First-principles data

[DFT (r2SCAN)] Ti2N (space group P42/mnm), S migration by the interstitial mechanism, at rest S takes a site of N and pushes that atom out, at the highest saddle for diffusion in three dimensions, S next to 6 Ti and 1 N, host N displaced off the lattice sites: d_min(S-Ti) = 2.17 Å, d_min(S-N) = 2.80 Å, distance from S to the nearest occupied ideal Ti lattice site = 1.66 Å, S displacement from the center of the nearest N vacancy = 2.2 Å